Calculated properties

Sn2Pd3Ag3 in Pm
functional: MACE-MPA-0 (machine-learned potential)
remark: doubtful: it relaxed to a cell whose proportions differ from the given one's by over 8%
lowest zone-center optical phonon frequency (negative if imaginary): 26.49 cm⁻¹

Mg2LaTaO6 in R-3
functional: MACE-MPA-0+D3(BJ) (machine-learned potential)
remark: without LO-TO splitting
highest Γ-point phonon frequency: 754 cm⁻¹

β-cuprous chloride
functional: PBEsol
elastic modulus C33: 93.76 GPa
elastic modulus C44: 9.64 GPa

Nb3RuO8 in R-3
functional: SevenNet-0 (machine-learned potential)
atomic volume: 11 Å³ per atom

D03 triiron silicide
functional: PBEsol
remark: without LO-TO splitting
highest Γ-point phonon frequency: 352 cm⁻¹

hexagonal lanthanum(III) oxide in P-3m1
functional: PBEsol
lowest zone-center optical phonon frequency (negative if imaginary): 103.9 cm⁻¹

SnMn3 in P63/mmc, treated as non-magnetic
functional: PBE
density of states within about 0.2 eV of the Fermi energy: 2.613 states/eV per atom
E − EFM (FM-initialized reference): 277.5 meV per Mn atom

antifluorite dipotassium telluride, under 3 GPa
functional: HSE06
theoretical band gap: 3.2 eV

Al2InSbAs2 in Imm2
functional: PET-OMAD-S (machine-learned potential)
arithmetic mean of the Voigt and Reuss shear moduli: 26.42 GPa
isotropic Young's modulus in the Voigt–Reuss–Hill (VRH) scheme: 68.55 GPa
Poisson's ratio (Hill): 0.297
empirically estimated Vickers hardness: 3.989 GPa
longitudinal wave velocity of the polycrystalline aggregate: 4.461 km s⁻¹
transverse sound velocity vt of the polycrystalline aggregate: 2.396 km s⁻¹

Cr3MnGaSn in P4mm
functional: PBEsol
density of states within about 0.2 eV of the Fermi energy: 0.858 states/eV per atom

AlIn5P6 in Cm
functional: PBEsol
harmonic mean of the directional hole effective masses: 0.174 mₑ

CoRh in R-3m
functional: TPSS
density of states within about 0.2 eV of the Fermi energy: 1.405 states/eV per atom
mean magnitude of the group velocity on the Fermi surface: 3.710 10⁵ m/s
near-EF spin polarization: -28.98 %
maximum local spin moment: 1.824 μB